Q: What does r²SCAN molecular dynamics give for the recoil ejection of TiF from the surface of initially bare TiN(100), then modified (added F: 8.4 per nm²) (kick along the outward normal to the group TiF as a whole, which has 5 Ti-N bonds to the surface and whose Ti lies 1.77 Å below the highest atom, 0.71 nm² cell at 0 K, one trajectory after a recoil of 10.97 eV)?
A: The restoring force on TiF at 9.38 fs is 2.61 eV/Å, the restoring force on TiF at 19.57 fs is 3.81 eV/Å, the restoring force on TiF at 30.59 fs is 3.83 eV/Å, the restoring force on TiF at 43.28 fs is 1.72 eV/Å, the restoring force on TiF at 55.18 fs is 1.11 eV/Å and the restoring force on TiF at 70.03 fs is 0.88 eV/Å.